{"compound": "YCu₄", "space_group": "#139", "system": "(0 0 1) surface plane, d_slab = 6.7 Å", "method": "PET-OMAD-S (machine-learned potential)", "γ_surf [J m-2]": 1.22}
{"compound": "LaYRuCu", "space_group": "#216", "system": "(1 1 0) surface plane, d_slab = 4.9 Å", "method": "vdW-DF3-opt1", "D(E) averaged from about 0.2 eV below to about 0.2 eV above EF [states/eV per atom]": 0.724}
{"compound": "Yb2ZnS2Te2O14", "space_group": "P-1", "method": "HSE", "remark": "4f levels left out", "calculated ε(lowest unoccupied) − ε(highest occupied) [eV]": 5.918}
{"compound": "MgPd₃O₆", "space_group": "#65", "system": "Au incorporated on the Pd sublattice (6-fold site), 1-in-12 replacement", "method": "r2SCAN+D3(BJ)-ATM", "remark": "doubtful: it includes the strain energy of another functional's geometry", "substitution energy [eV]": 2.15}
{"compound": "Fr₂RbSb", "space_group": "#194", "method": "HISS", "calculated energy band gap [eV]": 0.41}
{"compound": "Ru2PtCuAl2", "space_group": "Cmmm", "method": "r²SCAN", "mean atomic volume [Å³/atom]": 13.3}
{"compound": "Ta₃Ti₂V₂C₇", "space_group": "#166", "system": "Ge incorporated on the C sublattice (next to 3 Ta and 3 Ti), dopant: Ge, 14.3%", "method": "OFR2", "D(E) averaged from about 0.4 eV below to about 0.4 eV above EF [states/eV per atom]": 0.434}
{"compound": "Na5HCl4", "space_group": "R-3m", "system": "(11-20) surface, 3.9 Å film", "method": "HSE", "calculated direct band gap [eV]": 4.332}
{"compound": "RuPt₈", "space_group": "#139", "system": "(1 1 0) surface plane, d_slab = 5.9 Å", "method": "GGA-PBEsol", "vacuum work function [eV]": 5.71}
{"compound": "Cr4GeSe8", "space_group": "F-43m", "method": "GGA-PBEsol", "lattice parameter a [Å]": 10.32}
{"compound": "Fe₇Si", "space_group": "#139", "method": "r²SCAN", "net magnetization [μB per atom]": 2.09}
{"compound": "A-site-ordered perovskite CaMn₃V₄O₁₂", "system": "Se incorporated on the O sublattice, 1-in-24 replacement", "method": "HSE", "D(E) averaged from about 0.4 eV below to about 0.4 eV above EF [states/eV per atom]": 0.041, "degree of spin polarisation around EF [%]": 100, "net spin magnetization integrated over the cell [Bohr magnetons]": 38, "largest on-site spin moment [Bohr magnetons]": 4.310}
{"compound": "Ca₄AuBi₃", "space_group": "#123", "system": "Hg incorporated on the Au sublattice, 1-in-4 replacement", "method": "r2SCAN-L", "D(E) averaged from about 0.4 eV below to about 0.4 eV above EF [states/eV per atom]": 0.345}
{"compound": "Zr₄N₅", "space_group": "#12", "system": "(0 0 1) surface plane, d_slab = 13.6 Å", "method": "rMS-RPBEl", "D(E) averaged from about 0.2 eV below to about 0.2 eV above EF [states/eV per atom]": 0.213}
{"compound": "AuInSb", "space_group": "#216", "system": "neutral In-on-Au antisite defect, supercell size: 48 atoms", "method": "r²SCAN", "D(E) averaged from about 0.4 eV below to about 0.4 eV above EF [states/eV per atom]": 0.498}
{"compound": "Ta₂VFe₃", "space_group": "#166", "system": "W incorporated on the vanadium sublattice, 1-in-4 replacement", "method": "r²SCAN", "remark": "doubtful", "D(E) averaged from about 0.4 eV below to about 0.4 eV above EF [states/eV per atom]": 0.823, "degree of spin polarisation around EF [%]": 15.47, "net spin magnetization integrated over the cell [Bohr magnetons]": 23.01, "largest on-site spin moment [Bohr magnetons]": 2.353}
{"compound": "SrMgSe₂", "space_group": "#166", "system": "(112̄0) surface plane, d_slab = 10.3 Å", "method": "GGA-PBEsol", "E_vac − E_CBM [eV]": 2.80}
{"compound": "MgHg3Se4", "space_group": "P-43m", "system": "Br substituting for Se, 1 in 16", "method": "DFT-LDA", "calculated ε(lowest unoccupied) − ε(highest occupied) [eV]": 0.000}
{"compound": "CrAsSe", "space_group": "#198", "method": "r²SCAN", "net magnetization [μB per atom]": 1.00}
{"compound": "Cs₄RuO₄", "system": "(010) thin film, roughly 13 angstroms thick, using the ordered phase's crystallographic axes", "method": "r²SCAN", "ionisation energy [eV]": 3.03}
{"compound": "Pd₆AuCu₂Sn₃", "space_group": "#47", "method": "optB88-vdW", "D(E) averaged from about 0.4 eV below to about 0.4 eV above EF [states/eV per atom]": 0.435}
{"compound": "In₅GaN₆", "space_group": "#3", "system": "Sn incorporated on the In sublattice (site 2 of 3), 1-in-10 replacement", "method": "HSE", "calculated maximum gap around the Fermi energy [eV]": 0.448, "calculated ε(lowest unoccupied) − ε(highest occupied) [eV]": 0.000}
{"compound": "TiN", "method": "mBEEF", "D(E) averaged from about 0.4 eV below to about 0.4 eV above EF [states/eV per atom]": 0.408}
{"compound": "K₂FeC₄O₄", "space_group": "#70", "system": "Re incorporated on the Fe sublattice, 1-in-4 replacement", "method": "r²SCAN", "lattice parameter a [Å]": 5.575, "b-axis length [Å]": 11.51, "c [Å]": 23.29, "average of the 4 shortest interatomic distances from the doping site [Å]": 1.910, "ΔV_atom/V_atom [%]": 2.124}